formula & space group & case & theory & remark & result \\
\hline
WNbCSn & P$\bar{3}$m1, No. 164 & - & PET-MAD-S 1.6 (machine-learned potential) & - & lowest optical phonon at the zone centre (negative if imaginary) 55.97 cm⁻¹ \\
Cu$_{2}$Ca & Imma, No. 74 & - & HSE06 & - & bulk modulus 53 GPa \\
HfTiSe4 & P2/m & - & HSE06+D3(BJ) & - & volume 22.0 Å³/atom \\
Co$_{2}$SrGe$_{2}$ & I4/mmm, No. 139 & - & r2SCAN & - & density of states within about 0.2 eV of the Fermi level 0.359 states/eV per atom; Drude plasma energy (mean over directions) 3.452 eV; Drude plasma energy (in the basal plane) 3.061 eV; Drude plasma energy (along c) 4.125 eV; resistivity times mean free path, ρλ (mean over directions) 21.41 10⁻¹⁶ Ω m²; resistivity times mean free path, ρλ (in the basal plane) 23.77 10⁻¹⁶ Ω m² \\
SnB$_{2}$O$_{3}$H$_{2}$ & P31m, No. 157 & - & LDA & doubtful: it includes the strain energy of another functional's geometry & formation energy -1.63 eV/atom \\
Sc$_{3}$LuB$_{8}$ & P6/mmm, No. 191 & - & HSE06 & - & elastic Debye temperature 930.7 K \\
InHg$_{2}$AgSe$_{4}$ & I$\bar{4}$2m, No. 121 & - & r2SCAN & - & volume 28.8 Å³/atom \\
ordered Cd$_{0.2}$Zn$_{0.8}$S$_{0.4}$Te$_{0.6}$ & R3m, No. 160 & +1.6% equibiaxial strain in (10$\bar{1}$0) & HSE06 & - & strain normal to the (10-10) plane -1.260 % \\
hexagonal Pd2Ge & P-62m & +3.6% shear strain between [0001] and [11-20] & LDA & - & density of states within about 0.2 eV of the Fermi level 0.252 states/eV per atom \\
AlIr$_{2}$Sr$_{2}$Si & P4mm, No. 99 & -4.5% equibiaxial strain in (001) & MACE-MPA-0 (machine-learned potential) & without LO-TO splitting & highest zone-center phonon frequency 297 cm-1 \\
Zr2MoAg & P4/mmm & - & HISS & - & calculated band gap 0.00 eV \\
AlMn$_{3}$Cr$_{2}$ & P4/mmm, No. 123 & -1.5% equibiaxial strain in (001) & r2SCAN & - & lattice constant a 2.767 Å; lattice constant c 8.617 Å; density 7.446 g/cm³; mean distance to the nearest neighbour 2.380 Å; shortest distance from Cr to its first shell of neighbours 2.330 Å; longest distance from Cr to its first shell of neighbours 2.436 Å \\